With HSE, we obtain for an O-site vacancy next to substitutional Zr on the Hf site in monoclinic HfO2 (P21/c) (charge -1, spin 1/2, on the O site with 4 Hf at a mean 2.20 Å, about C1 symmetry, nucleus: Hf with 7 O at 2.04 to 2.25 Å, 5.74 Å from the atom with the most spin) (remark: hardly checked against measurements for such a metal; the orbital term is left out, and may be large; the isotropic part lacks core polarization) an A_iso(¹⁷⁷Hf) of 16.2 MHz and a ¹⁷⁷Hf anisotropic hyperfine parameter b (A∥ = a + 2b) of -0.36 MHz.